Simulation summary

When the ligand transfer F* + SnCl2 → Cl* + SnFCl, which hands Cl to a top Si atom (originally bonded to 3 O and 1 F) on low-cristobalite SiO2(101) with 4.9 F per nm² (cell area 1.63 nm²) is calculated with r2SCAN+rVV10 (remark: this method missed its lab check on barriers; a lower path may exist), the activation barrier relative to the adsorbed state is 1.24 eV, the ETS relative to the separated reactants is 0.69 eV, the backward barrier from the adsorbed product state is 0.47 eV and the overall activation energy with desorption included, taken as the largest climb from any state to a later one is 1.33 eV.
We ran rev-vdW-DF2//r2SCAN+rVV10 on the reaction O-H* + O-ZrCl3* → (O)2ZrCl2* + HCl (later ligand exchange; following O-H* + ZrCl4 → O-ZrCl3* + HCl; the grafted Zr is bonded to two O and one OH of the surface) on hydroxylated monoclinic HfO2(-111), with 2.3 terminal OH and 2.3 bridging OH per nm² (simulation cell of area 1.31 nm²) (remark: r2SCAN+rVV10 missed its lab check on barriers; a lower path may exist) and found that its reaction barrier is 1.49 eV, its backward activation energy from the adsorbed product complex is 0.16 eV and its effective barrier with desorption included (largest climb from any state to a later one along the reaction path) is 1.89 eV.
When the etch step (*Ge)(*GeH)2Ge• + CHF3(g) → (*Ge)(*GeH)2GeF + CHF2(g) (the dangling bond taking F from CHF3) on Ge(110), with one H on each top Ge atom (1.36 nm² cell) is calculated with r2SCAN+rVV10 (remark: this method missed its lab check on barriers; semilocal DFT tends to lower or remove radicals' barriers), the activation barrier relative to the adsorbed reactants is 1.38 eV, the ETS (relative to separated reactants) is 1.20 eV, the backward barrier from the surface-bound products is 0.78 eV and the effective barrier (largest energy rise from an earlier to a later state along the pathway, including desorption) is 1.38 eV.